DFT results

r2SCAN0 gives hexagonal La<sub>2</sub>O<sub>3</sub> (P-3m1, trigonal) a C33 of 140 GPa, a C44 of 68.3 GPa and a C66 of 46.2 GPa.